Calculated properties

Hf0.5Zr0.5O2 in space group Pca2₁ (No. 29) ((101) film at +2% biaxial strain, one quasi-random Hf16Zr16O64 cell, uniform polarization reversal with the polar and spacer layers swapping roles) was studied in DFT (PBEsol) (remark: not checked against measurements), where its spontaneous polarization (half the charge switched along c) equals 48.8 μC/cm².